Within r²SCAN, the Th2C(01-12) surface (space group #164) is found to have a vacuum work function of 2.70 eV.
Within r²SCAN, the Y4RhSe3(110) surface (space group #63) is found to have a vacuum work function of 3.85 eV.